First-principles data

Fe2Si3 in P-4c2 | DFT (r2SCAN) | fractional change in magnetic moment per fractional change in volume 22.7 | B 163 GPa
ζ-FeZn13 | DFT (r2SCAN) | fractional change in magnetic moment per fractional change in volume 3.08 | B 81.5 GPa
CoNi2 in Immm | DFT (r2SCAN) | fractional change in magnetic moment per fractional change in volume 0.45 | B 223 GPa
GdCoGa2 in Cmmm | DFT (r2SCAN) | fractional change in magnetic moment per fractional change in volume 0.46 | B 92.5 GPa
Ba3SrMg2 in P4mm | DFT (r2SCAN) | fractional change in magnetic moment per fractional change in volume 0.53 | B 13.1 GPa
BaSr3Ag in Pm-3m | DFT (r2SCAN) | fractional change in magnetic moment per fractional change in volume -0.04 | B 15.8 GPa
Ti3Mn2Co in P4/mmm | DFT (r2SCAN) | fractional change in magnetic moment per fractional change in volume 6.75 | B 132 GPa
CrSn(PO4)2 in P2_1/m | r2SCAN+U | fractional change in magnetic moment per fractional change in volume 0.06 | B 41.7 GPa
Ni(O2)F in C222_1 | r2SCAN+U | fractional change in magnetic moment per fractional change in volume 0.72 | B 90.7 GPa
Sc2VPd9 in P4/mmm | DFT (r2SCAN) | fractional change in magnetic moment per fractional change in volume 2.77 | B 166 GPa
Ca2PdInO6 in P2_1/c | DFT (r2SCAN) | fractional change in magnetic moment per fractional change in volume 0.46 | B 154 GPa
Y2Sc5 in C2/m | DFT (r2SCAN) | fractional change in magnetic moment per fractional change in volume 0.57 | B 47.9 GPa
Fe2Ge in P-62m | DFT (r2SCAN) | fractional change in magnetic moment per fractional change in volume 0.59 | B 159 GPa
EuAuGe in Imm2 | DFT (r2SCAN) | fractional change in magnetic moment per fractional change in volume 0.00 | B 69.9 GPa
Y6CoSn2 in Imm2 | DFT (r2SCAN) | fractional change in magnetic moment per fractional change in volume 0.80 | B 58.7 GPa
Zr3Fe3GaGe2 in P-62m | DFT (r2SCAN) | fractional change in magnetic moment per fractional change in volume 0.92 | B 134 GPa
YHf2Co9 in R-3m | DFT (r2SCAN) | fractional change in magnetic moment per fractional change in volume 1.24 | B 159 GPa
Ir2FeGa in Fm-3m | DFT (r2SCAN) | fractional change in magnetic moment per fractional change in volume 0.29 | B 252 GPa
Hf2Co3Sn2 in R3m | DFT (r2SCAN) | fractional change in magnetic moment per fractional change in volume 3.55 | B 146 GPa
Ag2MnInS4 in I-4 | DFT (r2SCAN) | fractional change in magnetic moment per fractional change in volume 0.53 | B 61.2 GPa
Sc4Au2O in I4/mmm | DFT (r2SCAN) | fractional change in magnetic moment per fractional change in volume 6.10 | B 110 GPa
Ru2ZnSn in Fm-3m | DFT (r2SCAN) | fractional change in magnetic moment per fractional change in volume 3.25 | B 202 GPa
YMn2B2 in I4/mmm | DFT (r2SCAN) | fractional change in magnetic moment per fractional change in volume 1.38 | B 121 GPa
PrNiO3 in R-3c | r2SCAN+U (remark: 4f moments left out) | fractional change in magnetic moment per fractional change in volume 1.40 | B 181 GPa
Fe2Pd8Bi in C2/m | DFT (r2SCAN) | fractional change in magnetic moment per fractional change in volume 0.26 | B 155 GPa
Fe2CoPt3 in Cmmm | DFT (r2SCAN) | fractional change in magnetic moment per fractional change in volume 0.34 | B 219 GPa
TiAuSn in P6_3mc | DFT (r2SCAN) | fractional change in magnetic moment per fractional change in volume 1.46 | B 72.4 GPa
NaBa3RhO6 in R-3c | DFT (r2SCAN) | fractional change in magnetic moment per fractional change in volume 0.08 | B 90.9 GPa
VWCr2 in P4/mmm | DFT (r2SCAN) | fractional change in magnetic moment per fractional change in volume 5.76 | B 196 GPa
Sc9MgIn2 in P4/mmm | DFT (r2SCAN) | fractional change in magnetic moment per fractional change in volume 0.33 | B 60.6 GPa
V3Mn4Co in P4/mmm | DFT (r2SCAN) | fractional change in magnetic moment per fractional change in volume 1.69 | B 115 GPa
Sc2CoPtC in P4/mmm | DFT (r2SCAN) | fractional change in magnetic moment per fractional change in volume 1.34 | B 147 GPa